Calculated properties

Compound, Symmetry, System, Theory, Remark, Result
low-temperature orthorhombic La2NiO4(1 0 0) surface, -, -, r²SCAN+U, -, γ_surf 1.03 J m⁻²
Hf1 Nd1 O6 Sb1(11-22) surface, P312, -, DFT-r2SCAN, -, γ_surf 1.18 J m⁻²
F6 Mn2 Sr1, P-31m, -, r²SCAN+U+rVV10, -, shear modulus G 23 GPa; tensile modulus 61 GPa
Au4 Ca3 Ga4(1 2 1) surface, Immm, -, DFT-r2SCAN, "on (121), with the saddle 0.52 eV below the gas", r2SCAN H2O(g) dissociative chemisorption barrier 0.00 eV
Cu2 Ga2 S1 Te3, C2, -, an optimally tuned hybrid with spin-orbit coupling, -, calculated band-gap energy 1.43 eV
Ga2 O6 Sr3, R-3, -, PBE0, -, magnetization M 0.00 μB per atom
Cu2 Hf3 Se8 Tl2, C2/m, -, r²SCAN+rVV10, -, cell volume per atom 24.0 Å^3/atom
Ba1 Hf1 Se3, P-1, -, r²SCAN+rVV10, -, calculated band-gap energy 0.28 eV
In31 S16 Sn16 W1, P2, -, r²SCAN+rVV10, -, formation energy from the elements -0.23 eV per atom
Co8 Fe4 Ga1 Si3, R-3m, -, DFT-r2SCAN, -, cell volume per atom 11.1 Å^3/atom
B1 N4 Zr5, R-3m, -, DFT-r2SCAN, -, incompressibility 237 GPa
Sc2Rh5Sn, Pbam, -, DFT-r2SCAN, -, mass per unit volume 9.63 g/cm3; energy above the convex hull of competing phases -21 meV per atom; cohesive energy E_c 5.61 eV per atom; density of states at the Fermi level 0.71 per eV per atom
Al1 B2 W2, P4/mbm, -, DFT-r2SCAN, -, cell volume per atom 10.8 Å^3/atom
Os1 W26, Im-3m, treated as non-magnetic, DFT-r2SCAN, -, calculated band-gap energy 0.00 eV
discandium carbide, R-3m, treated as non-magnetic, DFT-r2SCAN, -, cell volume per atom 17.7 Å^3/atom
In2 Pd1 Sc1, I4/mmm, -, DFT-r2SCAN, -, formation energy from the elements -0.62 eV per atom
C3 Cs2 O9 Sr2, I213, -, r²SCAN+rVV10, -, formation energy from the elements -2.30 eV per atom
Ag2MgGeS4, I-4, -, r²SCAN+rVV10, -, shear modulus G 15 GPa; tensile modulus 41 GPa
CoTi7V16O32, I-42m, -, r²SCAN+U, -, incompressibility 184 GPa
Li3 Na1 O4 Si1, I4/m, -, DD-r²SCANH, -, difference between the lowest direct and fundamental band gaps (E_dir − E_g) in DD-r2SCANH 0.12 eV
La3Ir2, R-3, -, DFT-PBEsol, -, average vacancy-set energy 0.62 eV
Cd1 Hg2 S1 Se2(5 1 -2) surface, Cm, -, r²SCAN+rVV10, -, γ_surf 0.38 J m⁻²
Nb4AlC3, P63/mmc, -, DFT-r2SCAN, -, elongation of the equilibrium crystal habit 1.17; particle flatness (Wulff model) 1; dominant facet family's share of the equilibrium crystal shape (ECS) area 45.1 %; average surface energy of the equilibrium crystal shape 2.31 J m⁻²; formation energy of a 5-nanometer particle -0.409 eV per atom; sphericity of the equilibrium crystal shape 0.93
Pb7MgTi12O32, Cm, -, HSE06+D3, -, magnetization M 0.00 μB per atom